Calculated properties

- Cu(CH$_{3}$C(O)CHC(CH$_{2}$)O)* → Cu* + CH$_{3}$C(O)CHC(CH$_{2}$)O* on the Al/Cu-terminated θ-CuAl$_{2}$(101) surface: rev-vdW-DF2 (remark: this method puts whole depositions too far uphill) reaction energy for separately adsorbed reactants and products -0.39 eV
- Si2H6 adsorbed on a free monolayer of h-BN, coverage 0.74 per nm², intact: r²SCAN+rVV10 shortest nonbonded distance from Si of the adsorbed species to N of the substrate surface 3.55 Å, largest change in Si-Si bond length on adsorption 0.017 Å, largest Si-H bond length change upon adsorption 0.001 Å
- initially bare (110) surface of rutile TiO$_{2}$ after exchanging 5.2 oxygen atoms per square nanometer for 2 bromine atoms apiece, 1.15 nm² supercell: r²SCAN+rVV10 (remark: a rebuilt layer, which a real surface needn't reach; from a provisional projection; sensitive to the slab's thickness) bond-averaged Br-Ti ICOHP for added Br atoms with Ti coordination number 2 -2.57 eV, mean ICOBI per Br–Ti bond, added Br with 2 Ti neighbours 0.51
- the first intermediate in the aqueous cleavage of the Ge-Ge bond of Ge(OH)-Ge at a corner of a ten-atom cage cut from germanium and capped with H, as on a (111) face (a cluster model of germanium) by HF, 3 further explicit waters, etchant at 1 mol/L, associative path; at this point: adduct: ωB97M-V/SMD//B3LYP-D4 Ge–Ge(leaving group) Wiberg bond index 0.86, intrinsic atomic orbital (IAO) charge on the Ge center 0.56 e, IAO charge on the leaving Ge 0.04 e, Wiberg bond index (WBI) for the new Ge-F bond 0.27
- amorphous GaZnO_x (Ga/Zn = 1/2), O atom (bonded to 1 Ga and 2 Zn; 3.04 Å from the defect) at an O vacancy (charge 0; the missing O was bonded to 2 Ga and 2 Zn; nearest metals Ga at 1.5 Å, Zn at 1.5 Å, Ga at 1.9 Å, Zn at 2.9 Å and Ga at 3.5 Å): HSE06 on r²SCAN geometries (remark: such values missed their lab check; a learned potential made the glass) ¹⁷O quadrupole coupling constant (C_Q) 3.47 MHz
- Cu(111) (clean surface), Si atom (bonded to 3 F, and to Cu of the surface) of intact adsorbed SiF3, coverage 1.14 × 10¹⁴ cm⁻²: r²SCAN+rVV10 length of the shortest silicon–fluorine bond 1.59 Å, max. Si-F bond distance 1.60 Å, adsorbate–surface Si–Cu bond length 2.26 Å, height along the surface normal, measured from the adsorbate-free slab's topmost heavy atom 2.2 Å
- InAlP2 (P-4m2) with C on 12.5% of the Al sites (1.4×10²¹ cm⁻³), ordered alloy, periodic array of neutral dopants, at the undoped r2SCAN lattice, site symmetry m, no spin-orbit coupling: LAK on r²SCAN geometries (remark: not checked against measurements; another form is close in energy, and other methods may prefer it) change in CBM energy due to doping, with the host atom cores as reference 0.146 eV, spectral weight retained by the conduction band edge 62 %, C character of the CBM 1.1 %, energy of the minority-spin conduction band edge relative to the majority-spin edge 0.084 eV
- hexagonal lanthanum oxide (space group P$\bar{3}$m1), substitutional Ge impurity at the La site next to a substitutional Al impurity at the La site (Ge$_{La}$–Al$_{La}$), charge -1, C1 but nearly Cs symmetry, local vibrational mode: the 4th highest of 4: r2SCAN KE(defect Al)/KE(mode) 0.25, fractional contribution to the kinetic energy of the mode from one oxygen atom located 1.83 Å from the defect aluminum 0.22, fractional contribution to the kinetic energy of the mode from one oxygen atom located 1.81 Å from the defect aluminum 0.20, fractional contribution to the kinetic energy of the mode from one oxygen atom located 1.79 Å from the defect aluminum 0.09, fractional contribution to the kinetic energy of the mode from one oxygen atom located 1.77 Å from the defect aluminum 0.03, polar angle θ of the displacement relative to c (defect Al) 36 degrees